Computed values

Calculations on zirconium(IV) selenide in P-3m1 with HSE06 hybrid DFT yield a formation energy of -1.6 eV per atom. Calculations on LiMgZrAl in F-43m with r2SCAN meta-GGA yield a formation energy of 0.0 eV per atom. Calculations on Ti9Fe4Ir3Bi2 in Imm2 with r2SCAN meta-GGA yield a formation energy of -0.5 eV per atom. With r2SCAN meta-GGA, we obtain for W3TeS5 in Pnma a formation energy of -0.8 eV per atom. Calculations on Sr2BiAlO6 in R-3 with HSE06 hybrid DFT yield a formation energy of -2.3 eV per atom. Calculations on K3BiS3 in P213 with r2SCAN+rVV10 yield a formation energy of -1.1 eV per atom. With SCAN, we obtain for Sr6Ti2V3O16 in I4/mmm a formation energy of -3.2 eV per atom. With r2SCAN meta-GGA, we obtain for ScHf2Ge3 in Pnma a formation energy of -0.7 eV per atom.